Simulation summary

LAK on r²SCAN geometries predicts that an O atom (bonded to 2 In and 2 Zn; 3.03 Å from the defect) at interstitial H (charge -1; as a hydroxyl; nearest metals Ga at 2.5 Å, Ga at 2.6 Å, Zn at 2.6 Å, In at 2.7 Å and Ga at 2.8 Å) in a-InGaZnO$_{4}$ cooled at a rate of 270 × 10¹² K/s (remark: such values missed their lab check; a learned potential made the glass; it may ionize in a larger cell; metals trap two of the electrons, and in HSE06 such forms are almost never as stable as charge +1; includes a lasting rearrangement of the glass) has a C_Q(¹⁷O) of -2.18 MHz.